Simulation summary

WC run on SrLaVO₄ (strontium lanthanum vanadium oxide) in #63 (remark: doubtful: it includes the strain energy of another functional's geometry) finished: heat of formation = -3.13 eV atom⁻¹
HSE06 run on intermetallic La₈IrPt₅ in #82 finished: heat of formation = -1.07 eV atom⁻¹